Within TASK, P on Si's site near the interface of SiO2 on Si(001) (model 3) (distance to interface 2 = 1.5 Å, in a-SiO2, O coordination number 4) (remark: one site in one model; one charge is only metastable; includes a wider rearrangement of the stack; the same calculation in HSE06 missed its lab check) is found to have a Fermi energy relative to the Si VBM at which charge states +1 and 0 are equally stable of 1.55 eV.
An ordered monolayer of the thiol C11H24OS (R-SH → RS* + ½ H2, R = 11-hydroxyundecyl) on clean Pt(111) (3.75 molecules per square nanometre, with 1 in the computational cell) was studied in r²SCAN+rVV10 on rev-vdW-DF2 geometries (remark: not checked against measurements), where its monolayer formation energy per molecule from the uncoated substrate and the vapor (negative values favorable) equals -2.74 eV and its WF of the uncoated surface equals 5.83 eV.
zinc-doped 4H-SiC (P6_3mc) containing 3.0×10²¹ cm⁻³ of substitutional Zn_Si (6.25% of that sublattice) (ordered array of neutral impurities on hexagonal (h) sites, 4 nearest-neighbor C, pure host's r2SCAN lattice, local symmetry 3m, spin-orbit coupling neglected) was studied in LAK on r²SCAN geometries (remark: not checked against measurements; another form is close in energy, and other methods may prefer it; its carriers are neither clearly free nor bound; the valence band edge is ill-defined), where its doping-induced energy shift of the lowest VBM sublevel, majority spin equals -0.243 eV, its majority-spin VB edge spectral weight in the lowest split component equals 56 %, its majority-spin VB edge shift (doped − undoped), second-lowest split level equals 0.670 eV and its 2nd-lowest Ev sublevel spectral weight (majority spin) equals 36 %.
(Dy, F) co-doped rutile TiO2 with 1 Dy replacing Ti and 1 F replacing O in 16 formula units (minimum-energy arrangement among those tried, cell and ions relaxed to zero stress, Cm, a ≤ b along the undistorted rutile axes, single-domain state, fixed cell, 0 K) was studied in DFT-PBEsol (remark: the same calculation in r2SCAN+rVV10 missed its lab check; the rutile cell can't hold a distortion that may lower it; the cell is polar, so this may be a frozen ferroelectric's response; undoped rutile TiO2 comes out much too soft), where its effective dielectric constant along the c axis over a ±1 MV/cm field range equals 258, its P_ind along c (E = 1 MV/cm) equals 22.78 μC cm⁻² and its stored energy density at 1 MV/cm along the c axis equals 10.78 J/cm³.
Within hybrid DFT (HSE06), an O vacancy with added N near the interface of orthorhombic Hf0.5Zr0.5O2(100) on amorphous SiO2 (orthorhombic Hf0.5Zr0.5O2 side, distance to interface 1 = 0.3 Å) (remark: one site in one model; a metastable level; the passivant doesn't stay bonded at the defect; includes a wider rearrangement of the stack; its depth differs with its charge; this method missed its lab check) is found to have a (+5/+4) charge transition level above the VBM of orthorhombic Hf0.5Zr0.5O2 of 2.17 eV.
Within r²SCAN ΔSCF on r²SCAN+rVV10 geometries, a Si atom (in C2H6Si; bonded to 2 C, and to 3 Rh of the surface) of the adsorbed product of the step SiMe3* → SiMe2* + Me* (earlier: SiMe3(NMe2) dissociates at its bond to NMe2) on bare Rh(111) (coverage 1.01 per nm²) (remark: not checked against measurements; the product may have lower forms) is found to have a core-level Si 2p3/2 binding-energy shift (relative to Si bonded to N and 3 C in gaseous SiMe3(NMe2), after adding the adsorbate-free surface's work function) of -1.62 eV, an initial-state part of the Si 2p3/2 shift (relative to Si bonded to N and 3 C in gaseous SiMe3(NMe2), after adding the adsorbate-free surface's work function) of 1.54 eV and a final-state (screening) part of the Si 2p3/2 shift (relative to Si bonded to N and 3 C in gaseous SiMe3(NMe2), after adding the adsorbate-free surface's work function) of -3.16 eV.
the Ag-doped Σ17(530)[001] symmetric tilt grain boundary in bcc Mo (sitting substitutionally on Mo positions, solute excess counted as 1.15 solute atoms per nm²) was studied in DFT (r2SCAN), where its minimum Ag-Mo distance equals 2.75 angstrom, its Bader charge qB of the Ag impurity equals -0.53 e and its Δδn (normal expansion, relative to clean GB) equals 0.02 angstrom.
Within DD-PBE0 on HSE06 geometries, La on Zr's site next to Ti on Hf's site in HfZrO4 [Pc] (polar orthorhombic phase, Hf and Zr in alternate (001) planes, charge 0, spin 1/2, about C1 symmetry, nucleus: La with 8 O at 2.31 to 2.82 Å, part of the defect, 4.44 Å from the atom with the most spin) (remark: a lower, rearranged state exists) is found to have an atomic spin population (Voronoi partitioning) of 0.018 electrons.
A random distribution of Cl on the Si sublattice of NiSi (nickel monosilicide) [No. 62] (concentration 12% on the silicon sublattice, 6.2 per 100 sites overall) was studied in DFT-PBEsol, where its density of states at the Fermi level equals 0.35 states/(eV atom).
S incorporated on the O sublattice neighboring Ti incorporated on the Hf sublattice in monoclinic hafnium dioxide [No. 14] (charge +4, at a 3-fold site of O, C1 symmetry, local vibrational mode: the 2nd highest of 2, mainly a stretch of O-S) was studied in DFT (r2SCAN) (remark: may lie within the host's longitudinal optical band), where its fraction of the mode's kinetic energy on one O atom 1.60 Å from the defect S atom equals 0.62 and its mode kinetic energy fraction on the defect S equals 0.26.
Within TASK, interstitial O near the interface of amorphous ZrO2 on amorphous Al2O3 (2.6 Å into the amorphous Al2O3 from interface 2, bonded to 2 Al + 1 O at charge +2, bonded to 3 Al at charge -2) (remark: one site in one model; a metastable level in HSE06; the defect moves or rebonds away from this site; its depth differs with its charge; the same calculation in HSE06 missed its lab check) is found to have a thermodynamic transition level ε(0/-1) relative to the valence band maximum of amorphous ZrO2 of 1.24 eV.
Ti on La's site in rhombohedral LaAlO3 [R-3c] was studied in r²SCAN with HSE06 band edges (remark: this method missed its lab check on levels), where its ZPL for capture of a valence-band hole (initial charge state 0) equals 2.70 eV, its relaxation energy for hole capture in charge state 0 equals 1.03 eV, its mean phonon energy of the q → q + 1 hole-capture transition with q = 0 equals 64 meV, its lower bound on the HR factor for hole capture at charge 0 equals 16.1, its classical hole capture barrier (q = 0) equals 0.68 eV and its photoluminescence linewidth at 300 K for recombination of a valence-band hole with the defect in charge state 0 equals 0.66 eV.
The reaction Si-O + CH3OH → Si-OCH3 + H-O of one molecule with one Si-O bond in Si36O75H6 model of amorphous SiO2 with a 1:6 OH-to-Si ratio (attack on Si bonded to 4 O, cleaving one typical 1.62 Å bond to O that bridges 2 Si at 128°) was studied in transition-state theory on r²SCAN+rVV10 (remark: not checked against measurements; the glass is a bond-switching model; may be several orders of magnitude too high; the highest of 2 saddles; rough, as the saddle's unstable mode wasn't resolved; a higher saddle may lie on the way; no tunnelling or back reaction), where its log10 of the rate constant in s⁻¹ from the pre-reaction complex at 25 °C equals -14.7 and its log10 of the reaction rate per bond in s⁻¹ at 25 °C, in equilibrium with the gas at 1 bar equals -23.2.
Within DFT (r2SCAN), an O atom (bonded to 2 Ga and 1 Zn; 3.74 Å from the defect) at an O vacancy holding one H (charge -1; as H on metal; the missing O was bonded to 3 Ga; nearest metals Ga at 1.9 Å, Ga at 2.0 Å, Ga at 2.5 Å, Ga at 2.9 Å and Zn at 3.0 Å) in amorphous Ga-Zn oxide (Ga:Zn = 5:1) (remark: not checked against measurements; a learned potential made the glass; metals trap two of the electrons; includes a lasting rearrangement of the glass; without the cell's charged background, about 0.2 eV higher per unit of positive charge; with the core hole its sign may differ) is found to have an O 1s binding energy shift without final-state effects, relative to the O average in the defect-free film of -0.38 eV and a defect-induced initial-state shift in the O 1s binding energy of the same atom of -0.18 eV.
Within PBEsol on r²SCAN+rVV10 geometries, a free-standing (111) film of 6 cation layers cut from monoclinic (P21/c) Hf0.5Zr0.5O2 (Hf and Zr in alternate planes, bare, doped with 1 Si for Hf per 49 Å² cell, dopants in the second cation layer) (remark: the same calculation in r2SCAN+rVV10 missed its lab check) is found to have a silicon segregation energy ΔE_seg (zero at the film center, negative = more stable) of -0.555 eV per Si.
Within transition-state theory on r²SCAN+rVV10, Pd_1 on Ag(100) (remark: this method missed its lab check on barriers) is found to have a k_hop per path along the easiest direction (T = 25 °C) of 0.017 s⁻¹, a k_hop per path along the easiest direction (T = 100 °C) of 13 s⁻¹, a k_hop per path along the easiest direction (T = 250 °C) of 23000 s⁻¹ and a k_hop per path along the easiest direction (T = 400 °C) of 1.5e+06 s⁻¹.